{"formula": "rutile tantalum dioxide", "sg": "P4_2/mnm, #136", "xc": "DFT (r2SCAN)", "average QTAIM atomic volume of Ta [Å^3]": 10.2, "average QTAIM atomic volume of O [Å^3]": 12.5}
{"formula": "TaV2C2", "sg": "R-3m, #166", "xc": "DFT (r2SCAN)", "color coordinate L*": 78, "color coordinate a*": 1, "CIELAB yellow-blue coordinate b*": 2, "CIELAB chroma C*": 2}
{"formula": "Y2Co2Ru", "sg": "C2/c, #15", "xc": "DFT (r2SCAN)", "elastic stiffness constant C44 [GPa]": 41.8, "elastic stiffness constant C55 [GPa]": 50.4, "elastic stiffness constant C66 [GPa]": 29.6, "elastic stiffness constant C15 [GPa]": -18.2, "elastic stiffness constant C25 [GPa]": 9.7, "elastic stiffness constant C35 [GPa]": -11.3}
{"formula": "TlCr2OsO8", "sg": "Cmmm", "xc": "r²SCAN+U", "Cr-projected spin moment magnitude from a calculation with spin-orbit coupling [μB]": 2.26, "Os-projected spin moment magnitude from a calculation with spin-orbit coupling [μB]": 0.22}
{"formula": "Cs2Mg3Br8", "sg": "C2/m, #12", "xc": "r²SCAN+rVV10", "E_f [eV per atom]": -1.8}
{"formula": "Hf2Ti2Al3", "sg": "P6/mmm, #191", "xc": "DFT (r2SCAN)", "rigidity modulus [GPa]": 97.4, "Young's modulus [GPa]": 231, "Poisson's ratio": 0.19, "density [g/cm³]": 7.21, "bulk modulus (K) [GPa]": 123, "elastic anisotropy index Aᵁ": 0.02}
{"formula": "Fe2Pd8Cu", "sg": "C2/m, #12", "xc": "DFT (r2SCAN)", "iron 3d occupation number per atom": 6.3, "centre of gravity of the occupied Fe 3d states with respect to the Fermi energy [eV]": -3.99, "palladium 4d occupation number per atom": 9.4, "centre of gravity of the occupied Pd 4d states with respect to the Fermi energy [eV]": -2.83, "copper 3d occupation number per atom": 9.8, "centre of gravity of the occupied Cu 3d states with respect to the Fermi energy [eV]": -2.11}
{"formula": "RbBaBr3", "sg": "Pnma, #62", "xc": "hybrid DFT (HSE06)", "calculated electronic band gap [eV]": 5.5}
{"formula": "Sr2Cu2GaAlO7", "sg": "Ima2, #46", "xc": "r²SCAN+U", "energy above the ground-state hull [meV atom⁻¹]": 74, "density [g/cm³]": 5.29}
{"formula": "MgScNb2N4", "sg": "P2/m", "xc": "DFT (r2SCAN)", "electric field gradient V_zz at Mg [×10²¹ V/m²]": -0.13, "quadrupole asymmetry parameter for magnesium": 0.56, "Mg NQCC (absolute value) [MHz]": 0.606, "highest nuclear quadrupole resonance frequency of magnesium [MHz]": 0.172, "electric field gradient V_zz at Sc [×10²¹ V/m²]": 0.28, "quadrupole asymmetry parameter for scandium": 0.09}
{"formula": "LaPdSb", "sg": "P6_3mc, #186", "xc": "r²SCAN+rVV10", "nearest-neighbour Pd–Sb distance [Å]": 2.67, "nearest-neighbour La–Pd distance [Å]": 3.25}
{"formula": "NbRuSn", "sg": "P-62m", "xc": "DFT (r2SCAN)", "tin 5p occupation number per atom": 2.7, "centre of gravity of the occupied Sn 5p states with respect to the Fermi energy [eV]": -3.94}
{"formula": "KTl2TmF6", "sg": "P2_1/c, #14", "xc": "DFT (r2SCAN)", "nearest-neighbour Tm–F distance [Å]": 2.13, "nearest-neighbour K–F distance [Å]": 2.60, "nearest-neighbour Tl–F distance [Å]": 2.73}
{"formula": "KTcF5", "sg": "C2/c, #15", "xc": "DFT (r2SCAN)", "spacing between the uppermost valence band and the next one of like spin [eV]": 0.44}
{"formula": "Fr2PuCl6", "sg": "P-3m1, #164", "xc": "hybrid DFT (HSE06)", "calculated electronic band gap [eV]": 2.9}
{"formula": "CsK2In3F12", "sg": "R-3m", "xc": "DFT (r2SCAN)", "in-plane (ab) hole effective mass [m_e]": 12, "m*_h,∥c [m_e]": 9.1}
{"formula": "SrLaGa4", "sg": "Immm, #71", "xc": "DFT (r2SCAN)", "elastic stiffness constant C44 [GPa]": 42.6, "elastic stiffness constant C55 [GPa]": 41.5, "elastic stiffness constant C66 [GPa]": 54.5}
{"formula": "LiTiSi2O6", "sg": "C2/c", "xc": "hybrid DFT (HSE06)", "highest Ti on-site moment magnitude within atom-centered spheres [μB]": 0.70}
{"formula": "Ca3Y3ScSe8", "sg": "R-3m, #166", "xc": "r²SCAN+rVV10", "real part of the relative permittivity at 633 nm": 3.8, "absorptive part ε_2 of the complex permittivity for 633 nm light": 0.67}
{"formula": "K3La(PO4)2", "sg": "P2_1/m, #11", "xc": "DFT (r2SCAN)", "m*_DOS (electrons) [m_e]": 36, "conduction band effective density of states N_c at 300 K [cm^-3]": 5.4e+21, "ΔE to next CB [eV]": 0.00, "hole effective mass m_p* [m_e]": 12, "effective hole mass for density of states calculations [m_e]": 18, "N_V (300 K) [cm^-3]": 1.9e+21}
{"formula": "Ca5TiN4F2", "sg": "Amm2", "xc": "DFT (r2SCAN)", "average electron effective mass [m_e]": 0.72}
{"formula": "K3Ca3IO8", "sg": "R-3m", "xc": "DFT (r2SCAN)", "effective mass of electrons in the (001) plane [m_e]": 0.54, "electron effective mass along c [m_e]": 0.64}
{"formula": "Zr2Ni4AlSb", "sg": "P-3m1, #164", "xc": "DFT (r2SCAN)", "average Zr Bader charge [e]": 1.63, "average Ni Bader charge [e]": -1.12, "average Al Bader charge [e]": 1.52, "average Sb Bader charge [e]": -0.31}
{"formula": "Na2PbHf2Te6", "sg": "C2/m, #12", "xc": "r²SCAN+rVV10", "E_f [eV per atom]": -0.9}